First-principles data

crystal  symmetry  system  functional  result
NiPbO3  R-3, rhombohedral  -  r²SCAN  formation energy -1.06 eV per atom
TiVBr6  P-31m, trigonal  same cell size and shape as HfVBr6  HISS  largest spin moment on one atom 2.590 μB